Simulation summary

Ca2YAg (space group P4mm), (110) surface, 5.2 Å film | PBEsol | surface formation energy: 0.7 J/m2
Ra2Sn (space group Fm-3m, no. 225) | PBEsol | V/N: 51 A^3/atom
Pt3In8Ga (space group Pm-3m, no. 221), (111) surface plane, 7.4 Å thick layer | HSE06 | E_vac − EF: 4.1 eV
RuGa2 (space group Fddd, no. 70), (001) surface plane, 13.0 Å thick layer | HSEsol | theoretical bandgap: 0.0 eV [measured: bulk RuGa2 (Fddd): optical gap = 0.85 eV (300 K, direct)]
MgCd2Sn2Se5 (space group Cm, no. 8), neutral tin-site vacancy (site 2 of 2), 30-atom simulation cell | PBEsol (remark: doubtful: it relaxed to a cell whose proportions differ from the given one's by over 8%) | density of states within about 0.4 eV of the Fermi energy: 0.237 states/eV per atom
CdZn3O4 (space group P21), As substituting for O (site 1 of 4), 1 in 16 | PBEsol | energy of substitution: 4.9 eV
Nb4Co3 (space group P6/mmm, no. 191) | HSE06 | V/N: 14 A^3/atom
MgCuSi (space group P31m, no. 157), neutral magnesium on the silicon site (next to 3 Cu and 6 Mg), relative to the pure elements, supercell of 27 atoms | LAK (remark: doubtful: it includes the strain energy of another functional's geometry) | energy of formation: 0.8 eV